First-principles data

| Compound | Symmetry | System | Theory | Remark | Result |
|---|---|---|---|---|---|
| tetragonal RuO2 | No. 136 | P interstitial, ground-state interstitial configuration, 3 O nearest neighbours of P, Ru host atoms displaced from ideal positions, μ_P from P2 gas | PBEsol on rescaled r2SCAN geometries | not checked against measurements; run without spin, though r2SCAN would give the crystal moments | solution energy (without zero-point energy) -0.76 eV; solution energy (with zero-point energy from r2SCAN) -0.66 eV |
| interstitially incorporated Sn in amorphous ZrO2 | - | charge 0 e, most stable site in each amorphous cell, cell-averaged | DD-PBE0 on r2SCAN geometries | not checked against measurements; a learned potential made the glass | solution energy (against a free Sn atom) -0.19 eV |
| ZrSi2 | Cmcm | Cu on Si's site, the lowest of the inequivalent sites | optB86b-vdW on r2SCAN geometries | not checked against measurements | solution energy (against bulk Cu and bulk Si) 0.17 eV |
| an extra In atom in amorphous La2Si2O7 | - | charge +2, Fermi level at mid-gap, mean over cells' lowest sites | PBEsol on r2SCAN geometries | not checked against measurements; a learned potential made the glass | solution energy (against bulk In) 1.23 eV; solution energy (against a free In atom) -1.49 eV |
| hexagonal Ta2AlC | No. 194 | nitrogen trapped by the carbon vacancy, N coordinated by 6 Ta, vacancy formation energy included, N from NH3 releasing H2, removed C referenced to elemental C | RPBE on rescaled r2SCAN geometries | not checked against measurements | solution energy (without zero-point energy) 0.93 eV; solution energy (with zero-point energy from r2SCAN) 0.53 eV |
| hexagonal MoC | No. 187 | Be substitutional on C | optB86b-vdW on r2SCAN geometries | not checked against measurements | solution energy (against bulk Be and diamond) 3.06 eV |
| tetragonal Ta4N5 | No. 87 | Cd substitutional on N, lowest-energy inequivalent site, rich limits bounded by the elemental phases or spontaneous vacancy formation, competing compounds not considered | r2SCAN | not checked against measurements | solution energy (Ta-rich, Cd from bulk Cd) 3.49 eV; solution energy (N-rich, Cd from bulk Cd) 5.05 eV |
| interstitially incorporated Li in amorphous W2C | - | inserted into the largest voids, then relaxed, average over sites | r2SCAN | not checked against measurements; a learned potential made the glass; the glass settled further at some sites | solution energy (against bulk Li) -0.09 eV |